First-principles data

LuGaB₄ (space group Cmmm) by PBEsol -> Hill shear modulus 107.3 GPa, modulus of elasticity (Hill average) 267.1 GPa, maximum zone-centre vibrational frequency of the computational cell 987.8 cm-1, ν (Hill average) 0.244, longitudinal sound velocity vl (polycrystalline) 6.290 km/s, transverse sound velocity vt of the polycrystalline aggregate 3.659 km/s
TiTa₂NbC₄ (space group Cmmm) by PET-MAD-S 1.6 (machine-learned potential) -> Hill shear modulus 161.5 GPa, modulus of elasticity (Hill average) 398.5 GPa, ν (Hill average) 0.234